DFT results

With LAK ΔSCF on r2SCAN geometries, we obtain for an In atom (with a share of the trapped electrons; neighbours O at 2.16, 2.18, 2.43 and 2.59 Å; nearest metal Ga at 2.75 Å; 1.73 Å from the defect) at an O vacancy holding one H (charge -1; as H on metal; the missing O was bonded to 1 In, 1 Ga and 1 Zn; nearest metals Ga at 1.4 Å, In at 1.7 Å, Zn at 2.2 Å, Zn at 3.3 Å and In at 3.5 Å) in InGaZnO4 (amorphous) (remark: not checked against measurements; a learned potential made the glass; metals trap two of the electrons, and in HSE06 such forms are almost never as stable as charge +1; without the cell's charged background, about 0.2 eV higher per unit of positive charge) a core-electron binding energy shift ΔCEBE of In 3d from the In mean in the defect-free film of -0.07 eV.